DFT results

Task: estimate the r2SCAN result for cubic CaPt<sub>3</sub>O<sub>4</sub> (Pm-3n, cubic).
Answer: shear modulus 59.2 GPa, Young's modulus 162 GPa, Poisson ratio 0.37, density 11.7 g/cm³, hydrostatic bulk modulus 208 GPa and universal anisotropy index 0.01

Q: What does r2SCAN give for La2PdP2 (P63/mmc)?
A: The shear modulus is 44.2 GPa, the Young's modulus is 115 GPa, the Poisson ratio is 0.30, the density is 6.21 g/cm³, the hydrostatic bulk modulus is 93.4 GPa and the universal anisotropy index is 0.06.

Task: estimate the r2SCAN result for tetragonal TaNb<sub>4</sub>Mo<sub>5</sub> (P4/mmm, tetragonal).
Answer: shear modulus 78.4 GPa, Young's modulus 211 GPa, Poisson ratio 0.35, density 10.3 g/cm³, hydrostatic bulk modulus 231 GPa and universal anisotropy index 0.76

Q: What does r2SCAN give for YSc2RhIn3Ge2 (Amm2)?
A: The shear modulus is 56.9 GPa, the Young's modulus is 142 GPa, the Poisson ratio is 0.25, the density is 6.94 g/cm³, the hydrostatic bulk modulus is 94.8 GPa and the universal anisotropy index is 0.18.

Q: What does r2SCAN give for orthorhombic GdNi (Cmcm, orthorhombic)?
A: The shear modulus is 21.0 GPa, the Young's modulus is 57.7 GPa, the Poisson ratio is 0.37, the density is 8.81 g/cm³, the hydrostatic bulk modulus is 73.7 GPa and the universal anisotropy index is 0.58.
As measured, it has a density of 8705 kg/m³ (CrB type, polycrystal).

Q: What does r2SCAN give for monoclinic potassium hexacyanoferrate(III) (P2<sub>1</sub>/c, monoclinic)?
A: The shear modulus is 4.7 GPa, the Young's modulus is 12.9 GPa, the Poisson ratio is 0.39, the density is 1.88 g/cm³, the hydrostatic bulk modulus is 18.6 GPa and the universal anisotropy index is 6.7.
When it is measured, the density is 1.85 g/cm³ (monoclinic, 298 K).

Task: estimate the r2SCAN result for Fe2Sb3 (R-3c).
Answer: shear modulus 44.9 GPa, Young's modulus 111 GPa, Poisson ratio 0.23, density 7.59 g/cm³, hydrostatic bulk modulus 69.1 GPa and universal anisotropy index 0.52

Q: What does r2SCAN give for tetragonal Y<sub>2</sub>Rh<sub>3</sub>IrGe<sub>4</sub> (P-4m2, tetragonal)?
A: The shear modulus is 75.0 GPa, the Young's modulus is 193 GPa, the Poisson ratio is 0.29, the density is 9.23 g/cm³, the hydrostatic bulk modulus is 150 GPa and the universal anisotropy index is 0.15.

Q: What does r2SCAN give for orthorhombic Ti<sub>3</sub>AlB<sub>4</sub> (Pmmm, orthorhombic)?
A: The shear modulus is 186 GPa, the Young's modulus is 427 GPa, the Poisson ratio is 0.15, the density is 4.33 g/cm³, the hydrostatic bulk modulus is 200 GPa and the universal anisotropy index is 0.25.

Task: estimate the r2SCAN result for orthorhombic La<sub>2</sub>Cu<sub>3</sub>Si (Fmmm, orthorhombic).
Answer: shear modulus 22.7 GPa, Young's modulus 62.0 GPa, Poisson ratio 0.37, density 6.48 g/cm³, hydrostatic bulk modulus 76.2 GPa and universal anisotropy index 0.28

Q: What does r2SCAN give for Ca2MnNi3As4 (P-4m2)?
A: The shear modulus is 42.8 GPa, the Young's modulus is 112 GPa, the Poisson ratio is 0.31, the density is 6.02 g/cm³, the hydrostatic bulk modulus is 96.2 GPa and the universal anisotropy index is 0.15.

Q: What does r2SCAN give for rhombohedral Y<sub>2</sub>Ni<sub>16</sub>Al (R3m, rhombohedral)?
A: The shear modulus is 82.6 GPa, the Young's modulus is 214 GPa, the Poisson ratio is 0.29, the density is 8.10 g/cm³, the hydrostatic bulk modulus is 172 GPa and the universal anisotropy index is 0.10.

Task: estimate the r2SCAN result for tetragonal WNi<sub>5</sub>Zn<sub>4</sub> (P4/mmm, tetragonal).
Answer: shear modulus 84.8 GPa, Young's modulus 221 GPa, Poisson ratio 0.30, density 10.3 g/cm³, hydrostatic bulk modulus 188 GPa and universal anisotropy index 1.2

Q: What does r2SCAN give for tetragonal BaAgSn<sub>3</sub> (I4mm, tetragonal)?
A: The shear modulus is 19.5 GPa, the Young's modulus is 51.6 GPa, the Poisson ratio is 0.33, the density is 6.88 g/cm³, the hydrostatic bulk modulus is 49.2 GPa and the universal anisotropy index is 0.62.

Task: estimate the r2SCAN result for RbCu4S3 (P4/mmm).
Answer: shear modulus 22.7 GPa, Young's modulus 59.5 GPa, Poisson ratio 0.31, density 5.04 g/cm³, hydrostatic bulk modulus 51.3 GPa and universal anisotropy index 0.60
As measured, it has a density of 4.975 g/cm³ (tetragonal, X-ray density).

Q: What does r²SCAN+U give for NbV3O8 (Cm)?
A: The shear modulus is 56.2 GPa, the Young's modulus is 151 GPa, the Poisson ratio is 0.35, the density is 4.25 g/cm³, the hydrostatic bulk modulus is 166 GPa and the universal anisotropy index is 0.60.

Task: estimate the r2SCAN result for rhombohedral Mn<sub>3</sub>Sn<sub>2</sub> (R-3m, rhombohedral).
Answer: shear modulus 46.1 GPa, Young's modulus 105 GPa, Poisson ratio 0.13, density 7.10 g/cm³, hydrostatic bulk modulus 47.7 GPa and universal anisotropy index 0.08

Task: estimate the r2SCAN result for hexagonal ErHg<sub>3</sub> (P6<sub>3</sub>/mmc, hexagonal).
Answer: shear modulus 17.7 GPa, Young's modulus 49.1 GPa, Poisson ratio 0.39, density 14 g/cm³, hydrostatic bulk modulus 72.1 GPa and universal anisotropy index 0.73

Task: estimate the r2SCAN result for rhombohedral Zr<sub>3</sub>PdZn<sub>8</sub> (R3m, rhombohedral).
Answer: shear modulus 60.7 GPa, Young's modulus 156 GPa, Poisson ratio 0.28, density 7.91 g/cm³, hydrostatic bulk modulus 121 GPa and universal anisotropy index 0.04

Q: What does r²SCAN+rVV10 give for cubic cesium lead tribromide (Pm-3m, cubic)?
A: The shear modulus is 9.8 GPa, the Young's modulus is 25.7 GPa, the Poisson ratio is 0.31, the density is 4.73 g/cm³, the hydrostatic bulk modulus is 22.8 GPa and the universal anisotropy index is 3.7.
When CsPbBr3 (Pnma) is measured, the Young's modulus is 15.8 GPa and the bulk modulus is 15.5 GPa. When CsPbBr3 (orthorhombic, Pnma) is measured, the density is 4.87 g/cm³ (300 K).

Q: What does r2SCAN give for tetragonal CaZn<sub>4</sub>Ge<sub>3</sub> (P4/mmm, tetragonal)?
A: The shear modulus is 27.6 GPa, the Young's modulus is 73.1 GPa, the Poisson ratio is 0.33, the density is 5.79 g/cm³, the hydrostatic bulk modulus is 70.0 GPa and the universal anisotropy index is 0.72.

Task: estimate the r2SCAN result for MgRh4Zn2Sn (R-3m).
Answer: shear modulus 82.1 GPa, Young's modulus 213 GPa, Poisson ratio 0.30, density 9.85 g/cm³, hydrostatic bulk modulus 173 GPa and universal anisotropy index 0.22

Task: estimate the r2SCAN result for orthorhombic Ti<sub>2</sub>NbAl (Cmcm, orthorhombic).
Answer: shear modulus 62.3 GPa, Young's modulus 162 GPa, Poisson ratio 0.30, density 5.34 g/cm³, hydrostatic bulk modulus 134 GPa and universal anisotropy index 0.14

Q: What does r²SCAN+rVV10 give for Tl3Mg2UTe6 (C2/m)?
A: The shear modulus is 17.4 GPa, the Young's modulus is 44.8 GPa, the Poisson ratio is 0.29, the density is 7.17 g/cm³, the hydrostatic bulk modulus is 35.5 GPa and the universal anisotropy index is 1.1.